First-principles data

Calculations on tetragonal SiS₂ [No. 122] with GGA-PBEsol yield a bulk modulus of 27 GPa. With GGA-PBEsol, we obtain for MgHgSn2As3P [P1] a bulk modulus of 55 GPa. With GGA-PBEsol, we obtain for ZrTaSi₂ [No. 11] a bulk modulus of 180 GPa. With MACE-MPA-0 (machine-learned potential), we obtain for NbNi₆Ga [No. 123] a bulk modulus of 197 GPa. Calculations on TiVNb₂N₂ [No. 44] with GGA-PBEsol yield a bulk modulus of 207 GPa. Calculations on ZnSc₂O [No. 160] with GGA-PBEsol yield a bulk modulus of 103 GPa. Calculations on PNO₂F₆ [No. 12] with rVV10 yield a bulk modulus of 20 GPa. Calculations on ordered PbS₀.₆Se₀.₄ [No. 71] with GGA-PBEsol yield a bulk modulus of 57 GPa. Calculations on ordered Mg₀.₅Hg₀.₅GeAs₂ [No. 82] with GGA-PBEsol yield a bulk modulus of 58 GPa. With GGA-PBEsol, we obtain for Hf₂MoAg [No. 225] a bulk modulus of 159 GPa. Calculations on Co2Ni3Ru3 [Immm] with GGA-PBEsol yield a bulk modulus of 268 GPa. With GGA-PBEsol, we obtain for CaRuIrSi₂ [No. 119] a bulk modulus of 142 GPa.